DFT results

| Formula | Space group | System | Theory | Remark | Result |
|---|---|---|---|---|---|
| MgCoGa | I4mm, tetragonal | - | r2SCAN+SOC | - | magnetic anisotropy constant 0.38 MJ/m³; magnetic anisotropy energy 0.10 meV per magnetic atom |
| YCo9Si4 | I4/mcm, tetragonal | - | r2SCAN+SOC | - | magnetic anisotropy constant 0.51 MJ/m³; magnetic anisotropy energy 0.060 meV per magnetic atom; magnetic anisotropy field 1.8 T; magnetic hardness parameter 1.15; bound on the energy product 96 kJ/m³ |
| CoPtB | Fdd2 | - | r2SCAN | - | field gradient Vzz (Pt) -12.4 ×10²¹ V/m²; field gradient's asymmetry (Pt) 0.66 |
| Zr2TiAu | Ama2, orthorhombic | - | r2SCAN | - | quadrupole coupling size (Au) 13.6 MHz; highest NQR line (Au) 7.75 MHz |
| 3R-WSe2 | R3m, rhombohedral | native W interstitial (W(i)) | DD-RSH-CAM | further charges may be stable | transition level above valence band (+3/+2) 0.07 eV |
| YCoNiSi2 | I-4m2, tetragonal | - | r2SCAN+SOC | - | magnetic anisotropy constant -0.24 MJ/m³; magnetic anisotropy energy -0.11 meV per magnetic atom |
| SrPtIrO6 | P312, trigonal | - | r2SCAN | - | quadrupole coupling size (Ir) 235 MHz; highest NQR line (Ir) 118 MHz |
| RbHB2P2O9 | P21/c | at 300 K | r2SCAN | - | lattice thermal conductivity within one 100 nm grain (a) 1.8 W/(m K); lattice thermal conductivity within one 100 nm grain (c) 1.4 W/(m K) |
| rhombohedral LaAlO3 | R-3c, rhombohedral | Ca–Mg defect pair (CaLa–MgAl) | HSE06 | the host may rearrange around Ca_La–Mg_Al(+1); a level of Ca_La–Mg_Al may be missing | transition level above valence band (+1/0) 0.32 eV; transition level below conduction band (+1/0) 5.14 eV |
| Y2ScAu2 | P4/mbm | 197Au Mössbauer spectrum | r2SCAN | - | quadrupole splitting (Au) 2.71 mm/s; field gradient Vzz (Au) 25.6 ×10²¹ V/m²; field gradient's asymmetry (Au) 0.00 |
| V2RhAu | P4/mmm, tetragonal | - | r2SCAN | - | field gradient Vzz (Au) 0.55 ×10²¹ V/m²; field gradient's asymmetry (Au) 0.00; quadrupole coupling size (Au) 7.31 MHz; highest NQR line (Au) 3.66 MHz |
| RbMnH2Cl8 | P-1, triclinic | - | r2SCAN+U+rVV10 | - | hole mass (at 13° from a) 0.53 m_e; hole mass (at 18° from b) 2.2 m_e |
| Lu5Ru2O12 | C2/m, monoclinic | - | HSE06 | - | calculated band gap 1.40 eV |
| PbBi4Te7 | P-3m1, trigonal | - | r2SCAN+SOC | The undoped crystal's own electrons and holes change the coefficient by 10 μV/K or more up to 10¹⁹ per cm³ at 300 K, up to 10²⁰ at 600 K and up to 10²⁰ at 900 K, and the second set's often at heavier doping and lower temperature too. Those values hang on the gap, and on giving electrons and holes the same relaxation time. r2SCAN usually makes a gap too narrow. HSE06 gives these bands a gap of 0.07 eV | undoped Seebeck coefficient (300 K) 24 μV/K; undoped Seebeck coefficient (600 K) 23 μV/K; undoped Seebeck coefficient (900 K) 6 μV/K |
| NaAu4Ga2 | P21/c, monoclinic | - | r2SCAN | - | width of hyperbolic range 0.00 eV |
| FePt | Pmma | - | r2SCAN+SOC | - | orbital moments (spins along b, Fe) 0.077 μB; orbital moments (spins along b, Pt) 0.097 μB; orbital moments (spins along c, Fe) 0.091 μB; orbital moments (spins along c, Pt) 0.090 μB |
| AgAuS3 | P21/c | - | r2SCAN | - | field gradient Vzz (Au) -49.2 ×10²¹ V/m²; field gradient's asymmetry (Au) 0.17; quadrupole coupling size (Au) 650 MHz; highest NQR line (Au) 327 MHz |
| NbMnIrGa | F-43m, cubic | - | r2SCAN+SOC | - | orbital moments (spins along c, Mn) 0.030 μB; orbital moments (spins along c, Ir) 0.004 μB; orbital moments (spins along a, Mn) 0.031 μB; orbital moments (spins along a, Ir) -0.013 μB |
| BaW2TeO9 | P21 | W on Te's site | HSE06 | further charges may be stable | transition level below conduction band (0/-2) 0.53 eV |
| K2AuBi | Cmcm, orthorhombic | Au-197 Mossbauer data | r2SCAN+rVV10 | - | quadrupole splitting (Au) -4.51 mm/s; field gradient Vzz (Au) -42.5 ×10²¹ V/m²; field gradient's asymmetry (Au) 0.04 |
| tetragonal LaOF(100)/orthorhombic TlI(010) | - | - | r2SCAN+rVV10 with HSE06 band edges | this method missed its lab check | conduction offset (film less substrate) 2.32 eV |
| Cr3Ni13 | Amm2, orthorhombic | - | r2SCAN | - | energy above hull 45 meV/atom; cohesive energy 4.39 eV/atom; states at Fermi level 1.10 per eV per atom; unenhanced Sommerfeld coefficient 41.6 mJ/(mol K²); density 8.70 g/cm³ |
| Ba2GaGe | P21/m, monoclinic | - | r2SCAN | - | quadrupole coupling size (Ge) 28.0 MHz; highest NQR line (Ge) 4.47 MHz |
| Ni15IrZn4 | P4/mmm, tetragonal | - | r2SCAN | - | field gradient Vzz (Ir) -2.90 ×10²¹ V/m²; field gradient's asymmetry (Ir) 0.00; quadrupole coupling size (Ir) 57.3 MHz; highest NQR line (Ir) 28.6 MHz |